Crystal	Space group	Case	Functional	Remark	Result
amorphous InGaZnO_x (In/Ga/Zn molar ratio 2/1/3)	-	O atom (bonded to 4 Zn; 3.69 Å from the defect) at interstitial H (charge -1; as a hydroxyl; nearest metals Zn at 2.5 Å, Zn at 2.6 Å, Zn at 2.6 Å, Ga at 2.7 Å and In at 2.7 Å)	r2SCAN	not checked against measurements; a learned potential made the glass; it may ionize in a larger cell; metals trap two of the electrons, and in HSE06 such forms are almost never as stable as charge +1; without the cell's charged background, about 0.2 eV higher per unit of positive charge; with the core hole its sign may differ	O 1s XPS binding energy shift (initial-state approximation) referenced to the mean of all O sites in the defect-free film 0.35 eV; initial-state chemical shift of the O 1s XPS binding energy from the same atom's defect-free value 0.05 eV
reaction Ir(C2H4)2(acac)* → Ir(CH3C(O)CC(CH3)O)(C2H4)2* + H* on Ir(211) precovered with 4.4 Al per nm²	-	1.82 nm² cell, acac: acetylacetonate	rev-vdW-DF2	the barrier may be far too high, as the path may not begin at the reactant's lowest pose	transition-state C–H bond length for the bond being broken 1.38 angstrom; imaginary frequency of the transition state (magnitude, rigid slab) 1026 cm-1; q_Bader(ads) at the TS -1.64 e; ΔE_ZPE‡ for the forward reaction -0.16 eV
amorphous Y2Si2O7	-	reaction Si-O + NH3 → Si-NH2 + H-O of one molecule with one Si-O bond, at one 1.64 Å bond picked as typical, with the attacked Si bonded to 4 O, and the leaving O to 1 Si and 2 Y at angles of 121° and 128° to the bond	PBE0-D3(BJ) on r2SCAN+rVV10 geometries	a learned potential made the glass; the highest of 4 saddles; the H passes by way of another atom; a higher saddle may lie on the way	computed Γ-point band gap of the cell at the transition state 6.56 eV
Ru	P63/mmc	cleavage on the (11-22) plane, cut between atomic planes 1.14 Å apart	r2SCAN	-	traction at a rigid opening displacement of 1.05 Å 34.8 GPa; traction at a rigid opening displacement of 1.4 Å 26.1 GPa; traction at a rigid opening displacement of 1.9 Å 16.0 GPa; traction at a rigid opening displacement of 2.6 Å 7.22 GPa; traction at a rigid opening displacement of 3.6 Å 2.03 GPa
bare rutile SnO2(110)	-	ordered monolayer of the phosphonic acid C6H6F9O3P (R-PO(OH)2 → RPO3H* + H*, R = 1H,1H,2H,2H-perfluorohexyl, H* on a surface anion)	optB88-vdW on rev-vdW-DF2 geometries	not checked against measurements; sensitive to the slab's thickness; a small difference, which magnifies errors; at one density or more, protons moved, so the layer isn't quite the equation's product	reaction energy per additional molecule as coverage goes from 1.86 to 2.33 nm⁻² (negative if favourable) -4.0 eV
slab of Si(110) whose top-layer atoms are each capped with one F	-	etch step (*Si)(*SiF)SiF2 + HCl(g) → (*Si)SiClF2 + *SiHF (HCl breaking the Si-Si chain bond; once the site has reacted with 1 F2), cell area 1.25 nm²	transition-state theory on r2SCAN+rVV10	this method missed its lab check on barriers	log10 of the reaction rate per free site in s⁻¹ from the gas phase at 1 Torr and 25 °C -20.2; log10 of the reaction rate per free site in s⁻¹ from the gas phase at 1 Torr and 250 °C -10.4; log10 of the reaction rate per free site in s⁻¹ from the gas phase at 1 Torr and 600 °C -5.1; log10 of the rate constant in s⁻¹ for reaction from the adsorbed state at 25 °C -14.9; log10 of the rate constant in s⁻¹ for reaction from the adsorbed state at 250 °C -3.6; log10 of the rate constant in s⁻¹ for reaction from the adsorbed state at 600 °C 2.4
amorphous InGaZnO4 with a surface OH density of 6.9 nm⁻²	-	band of the antisymmetric C-H stretch of CH3 bonded to C (4 modes per cell) at the reacting site before the step O-AlMe(OiPr)* + H2O → O-Al(OH)(OiPr)* + CH4 (earlier: AlMe2(OiPr) monomer binds at O-H and loses Me as CH4), 1.2 nm² surface cell	r2SCAN+rVV10	one small patch, and a learned potential made the glass	mean internuclear distance r of the bonds taking part in the stretch 1.094 angstrom; bond-parallel Cartesian force constant k_∥ between the two bonded atoms 29.7 eV/Å²
amorphous oxide of In and Ga in the atomic ratio 2:1	-	O atom (bonded to 4 In; 3.19 Å from the defect) at an O vacancy (charge +2; the missing O was bonded to 2 In and 1 Ga; nearest metals Ga at 2.0 Å, In at 2.3 Å, In at 2.5 Å, Ga at 2.7 Å and In at 3.0 Å)	r2SCAN	such values missed their lab check; a learned potential made the glass	nuclear quadrupole coupling constant C_Q of ¹⁷O -2.25 MHz; asymmetry parameter η of the electric field gradient tensor 0.84